According to DFT-r2SCAN, LaSe/3C-SiC(110) has an interface energy of 2.26 J/m².
At the a dielectric-dependent hybrid with spin–orbit coupling level, the junction between KTaO$_{3}$ and La$_{0.5}$Bi$_{0.5}$ScO$_{3}$ grown on PbSn$_{0.5}$Ti$_{0.5}$O$_{3}$(001) (remark: this method failed a lab check: barrier for electrons) shows an electron barrier from the first layer into the second of 0.996 eV.
According to r2SCAN+rVV10, cubic Cu(110) covered by tetragonal TiAl$_{3}$(112) has a work of separation of 3.30 J/m², a shortest distance across of 2.36 Å and a contact potential of -0.31 eV.
At the DFT-r2SCAN level, AuSn/GaN(0001) shows an interface energy of 1.29 J/m².
At the DFT-r2SCAN level, VNi$_{2}$/H-terminated diamond(111) shows an interface energy of 1.50 J/m².
According to r2SCAN+rVV10, tetragonal CdSnP$_{2}$(110) on tetragonal InGaAs$_{2}$(112) [zincblende (110)], fit 2 (remark: not checked against measurements) has a valence offset (film less substrate) of -0.36 eV and a conduction offset (film less substrate) of 0.24 eV.
At the r2SCAN+rVV10 with HSE06 band edges level, a cubic TbTe(100)/trigonal Te(10$\bar{1}$0) Schottky contact (remark: this method failed a lab check: a barrier's change between two metals on one substrate; 4f levels left out) shows an electron barrier of 0.32 eV and a hole barrier of 0.09 eV.
According to r2SCAN+rVV10 with HSE06 band edges, Mo(110) on top of MgF$_{2}$(101) has an electron barrier of 3.06 eV.
At the r2SCAN+rVV10 level, 1L-Bi$_{2}$Te$_{3}$/1L-ZrS$_{2}$ shows a binding energy of 13.67 meV/Å², a spacing of 3.466 Å and an interface dipole of -0.165 eV.
According to r2SCAN+rVV10, tetragonal Cu$_{2}$CdSiTe$_{4}$(001) covered by hexagonal NbAu$_{2}$(11$\bar{2}$0) has a shortest distance across of 2.50 Å and an interface dipole of 0.74 eV.
At the r2SCAN+rVV10 level, tetragonal AgGaS$_{2}$(110) covered by orthorhombic PtSi(101) (remark: this method failed a lab check: work of separation) shows a work of separation of 1.33 J/m².
According to r2SCAN+rVV10, tetragonal HgCdTe$_{2}$(100) [zincblende (110)] covered by tetragonal BaSrTi$_{2}$O$_{6}$(100) [perovskite (110)] has a work of separation of 0.57 J/m², a shortest distance across of 2.21 Å and an interface dipole of -0.69 eV.
According to r2SCAN+rVV10, Pt(111) on CaF2(111) (fluorite structure) has a spacing of 2.54 Å.
According to r2SCAN+rVV10 with dielectric-dependent hybrid r2SCAN band edges, cubic BeTe(110) on tetragonal CuGaSe$_{2}$(110) has a valence offset (film less substrate) of -0.01 eV.
At the r2SCAN+rVV10 with HSE06 band edges level, HfSe$_{2}$ monolayer on a Ru(10$\bar{1}$0) electrode (remark: this method failed a lab check: a barrier's change between two contacts, against spectra) shows an electron barrier of 0.301 eV and a hole barrier of 0.835 eV.
According to r2SCAN+rVV10 with HSE06 band edges, NiAl(110) on top of Li$_{2}$O(110) has an electron barrier of 3.28 eV.
According to r2SCAN+rVV10 with HSE06 band edges, P4/mmm MnPt(001) on I-42d AgAlS2(101) (remark: this method failed a lab check: a barrier's change between two metals on one substrate) has an electron barrier of 0.83 eV and a hole barrier of 2.36 eV.
At the r2SCAN with HSE06 band edges level, crystalline Nb$_{3}$MoC$_{4}$ on a-HfO$_{2}$, with 2 interfacial O atoms per nm² (remark: a learned potential made the glass; doubtful) shows a hole barrier of 2.907 eV.
At the r2SCAN+rVV10 level, cubic GaAs(100) on tetragonal AlInP$_{2}$(001) [zincblende (100)], fit 4 (remark: not checked against measurements) shows a valence offset (film less substrate) of 0.62 eV and a conduction offset (film less substrate) of -0.26 eV. In the lab, the interface of GaAs with In0.5Al0.5P shows a valence band offset of 0.62 eV (GaAs's edge is the higher) and a conduction band offset of 0.31 eV (In0.5Al0.5P's edge is the higher).
At the DFT-r2SCAN level, Pd$_{3}$Be on a-Al$_{2}$O$_{3}$ (remark: a learned potential made the glass; this method failed a lab check: effective work function on HfO₂) shows an effective work function of 4.802 eV.
At the DFT-HSE06 level, Sn substituting for Ga at the Pt(001)/GaAs(001) interface (1.56×10¹⁴/cm²) (remark: the reference site may not be converged; a lone dopant may differ; an idealized interface; the same calculation in r2SCAN failed its lab check on Si and Ge) shows a segregation energy (from the interior of GaAs) of -1.50 eV.
According to DFT-r2SCAN, Ti alloyed with Ni (T = 550 K) has a free energy of segregation to grain boundaries of -0.590 eV, a segregation energy at the deepest site of -0.915 eV and a volume added per dissolved atom of -8.672 Å³.
According to DFT-r2SCAN, RhBi$_{2}$/H-terminated diamond(110) has an interface energy of -0.29 J/m².
According to DFT-r2SCAN, RuO$_{2}$/AlGaAs$_{2}$(110) has an interface energy of -4.38 J/m².